Computed values

We ran GGA-PBEsol on a random distribution of Zn on the Al sublattice of aluminum in #225 (12.0 per 100 lattice sites) and found that its typical Zn–Zn nearest-neighbor distance is 2.82 Å, its typical separation of Zn from its nearest Al neighbour is 2.80 Å and its typical Al–Al nearest-neighbor distance is 2.82 Å.